DFT results

r²SCAN with HSE06 band edges predicts that interstitial Fe in ZrO2 (Pca21) (remark: a lower state may be missing; less sure for a partly filled d or f shell; the host's gap may be too narrow) has a (3+/4+) level relative to the valence band maximum of 1.15 eV, a (3+/4+) level's depth below the conduction band minimum of 4.35 eV, a (2+/3+) level relative to the valence band maximum of 2.14 eV, a (2+/3+) level's depth below the conduction band minimum of 3.36 eV, a (1+/2+) level relative to the valence band maximum of 2.87 eV and a (1+/2+) level's depth below the conduction band minimum of 2.63 eV.
RPBE predicts that an isolated Ta adatom at a close-packed step edge of V(110) (remark: the same calculation in r2SCAN+rVV10 missed its lab check on metal adatoms; the adatom is metastable, as it's lower once it enters or rearranges the surface; the program warned about an electronic state) has an adatom adsorption energy at the lower step edge, referenced to the isolated atom (negative if bound) of -7.007 eV.
rev-vdW-DF2 gives the band of the up-and-down vibration of H bonded to three Ru (one mode per cell) at the reacting site before the step Cl* + H* → HCl (earlier: HCl dissociates at a bond to H) on bare Ru(0001) (1.0 nm² cell) (remark: not checked against measurements) an integrated IR absorption intensity per cell, polarised along the surface normal of 0.2 km/mol.
HSE06 on r²SCAN geometries predicts that an In atom (bonded to 5 O at 2.07 to 2.34 Å) in In-Ga-Zn oxide (amorphous, 1:3:6 metal atomic ratio) (no defects, quench #7) (remark: such values missed their lab check, which had only other elements; a learned potential made the glass) has an indium-115 quadrupolar coupling C_Q of 231 MHz.
r²SCAN predicts that CoAl (Pm$\bar{3}$m) ((100) equi-biaxial tensile straining with free Poisson relaxation perpendicular to the plane) (remark: run without spin, though a magnetic state lies lower at the highest stress; past the first instability in r2SCAN) has a lowest vibrational frequency of a small supercell biaxially strained by 6% (rigid translations removed, imaginary shown as negative) of 4.46 THz, a lowest vibrational frequency of a small supercell biaxially strained by 10% (rigid translations removed, imaginary shown as negative) of 3.33 THz and a lowest vibrational frequency of a small supercell biaxially strained by 16% (rigid translations removed, imaginary shown as negative) of -0.75 THz.
rev-vdW-DF2 predicts that O adsorbed on Rh(111) (O coverage 14.2 atoms/nm² (8 per cell), most weakly bound adatom at its most stable site, the rest staying adsorbed) has a largest shift in a host atom's position caused by all oxygen atoms in the cell of 0.18 Å and an elastic energy stored in the cell's host lattice by all its oxygen atoms of 0.63 eV.
LC-ωPBE-D3(BJ)/SMD//B3LYP-D4 predicts that Si-O bond breaking by NH$_3$(aq) in SiO$_2$ modeled as a Si(OSiH$_3$)$_3$-OH cluster (3 extra explicit H2O, [etchant] = 1 M, associative pathway) (remark: this method missed its lab check; the change with temperature is unreliable) has a log10 of the reaction rate per bond in 1/s from the Eyring equation at 80 °C with 1 M etchant of -8.8.
PBE0-D3(BJ)//ωB97X-D3(BJ) predicts that the gas-phase oxidative addition IrCp(CO) + Cl2 → IrCpCl2(CO) (remark: the same calculation in ωB97M-V missed its lab check on transition metals' reaction enthalpies; strong spin-orbit coupling is left out) has an enthalpy of reaction at 298 K of -396.0 kJ mol⁻¹.
ωB97M-V/SMD//B3LYP-D4 predicts that the wet-etch step in which aqueous HF$_2$⁻ breaks the In-O bond of the In$_2$O$_3$ cluster model In(OH)F(H$_2$O)-OIn(OH)$_2$(H$_2$O) (plus 3 explicit H2O, etchant conc. 1 M, route beginning with attachment of the incoming group to the metal) (remark: this method missed its lab check; the change with temperature is unreliable; the metal has fewer neighbors than in many solids, so may react far more easily than its film; the metal may hold too few waters; ωB97M-V's barriers on metals are below measured ones; forms with a further bridge, which can be much lower, were left out) has a log10 of the reaction rate per bond in 1/s from the Eyring equation at 80 °C with 1 M etchant of 6.7.
r²SCAN+rVV10 predicts that the etch step (*N)3SiF + HF(g) + HF(g) → (*N)2SiF2 + *NH + HF(g) (HF breaking the Si-N back bond, with a second HF as the proton's relay) on amorphous Si$_3$N$_4$ functionalized with NH$_2$ (4.3/nm²) and NH (4.3/nm²) (Si site with initial bond lengths Si-F 1.61 Å and Si-N 1.74, 1.74, 1.75 Å, breaking the 1.74 Å bond, 1.16 nm² cell) (remark: this method missed its lab check on barriers; a barrierless path may exist; a higher saddle may lie on the way; a lower path may exist; a proton is already shared or passed in the adsorbed state; its edge-sharing tetrahedra may be unusually reactive; one patch of a glass that a learned potential made; one site of one small amorphous model; the surface is metastable, as it has a lower form) has a forward barrier from the adsorbed state of 2.20 eV.
r²SCAN predicts that Ta at the Mo(110)/β-Si$_3$N$_4$(0001) coincidence interface (solute coverage 1 atom per 1.05 nm², 15:2 coincidence cell, 19.5° rotation, Si$_3$N$_4$ strained 3.6% and 1.5%) (remark: not checked against measurements; an idealized interface, with no sites tried inside the Si3N4; the fracture surfaces are metastable; the parted face has a broken bond, near which the guest sits; includes a transfer of charge that parted faces wouldn't have) has a free-surface segregation energy of a solute from a substitutional site in bulk Mo to the Si$_3$N$_4$ fracture surface (negative if bound) of -0.97 eV.
r²SCAN molecular dynamics predicts that the recoil ejection of H2O from the surface of monoclinic HfO$_2$($\bar{1}$11), OH-terminated with 2.3 terminal and 2.3 bridging groups per nm², to which 6.1 HF per nm² were added (single trajectory, 0.8847 eV kick to the whole H$_2$O along the outward normal, not covalently bound, O topmost, 1.31 nm² surface cell at 0 K) (remark: may be off, as the trajectory didn't conserve energy well) has a force on the H$_2$O group directed back towards the surface at 17.8 fs of 0.50 eV/Å, a force on the H$_2$O group directed back towards the surface at 37.3 fs of 0.41 eV/Å, a force on the H$_2$O group directed back towards the surface at 61.3 fs of 0.27 eV/Å and a force on the H$_2$O group directed back towards the surface at 91.3 fs of 0.12 eV/Å.